When InAlS₃ in R3m ((0001)-plane biaxial strain: +1.5%) is calculated with DFT (LDA), the strain energy per atom is 3.662 meV/atom and the average in-plane normal stress (+ tensile, − compressive) is 1.872 GPa.
We ran PBEsol+D3(BJ)-ATM on Al2Se5 in I4/m (-1% biaxial strain in the (001) plane) and found that its strain energy per atom is 1.185 meV/atom and its average in-plane normal stress (+ tensile, − compressive) is -0.889 GPa.
When Y₆MoO₁₂ in R3̄ (-1.5% uniaxial strain parallel to [112̄0]) is calculated with PET-MAD-S 1.6 (machine-learned potential), the strain energy per atom is 1.622 meV/atom and the uniaxial stress (tension positive) is -2.566 GPa.
When wurtzite BP in P63mc (+0.5% biaxial strain in the (10-10) plane) is calculated with DFT-r2SCAN, the strain energy per atom is 0.772 meV/atom and the average in-plane normal stress (+ tensile, − compressive) is 2.295 GPa.
When Ti₆O in P3̄1m (+2% [112̄0] uniaxial strain, lateral dimensions fixed) is calculated with CHGNet 0.3.0 (machine-learned potential), the strain energy per atom is 2.195 meV/atom and the uniaxial stress (tension positive) is 2.090 GPa.
We ran PET-OMat-S (machine-learned potential) on Cd4MgZnSe5Te in Cm (-3% biaxial strain in the (001) plane) and found that its strain energy per atom is 10.62 meV/atom and its average in-plane normal stress (+ tensile, − compressive) is -1.971 GPa.
When K₂HgSiSe₄ in I4̄2m (+2.4% [001] uniaxial strain, lateral dimensions fixed) is calculated with DFT (LDA), the strain energy per atom is 3.016 meV/atom and the uniaxial stress (tension positive) is 1.867 GPa.
We ran DFT-HSE06 on Hg2Zn3S2Te3 in R3m (+0.5% biaxial strain in the (10-10) plane) and found that its strain energy per atom is 0.422 meV/atom and its average in-plane normal stress (+ tensile, − compressive) is 0.473 GPa.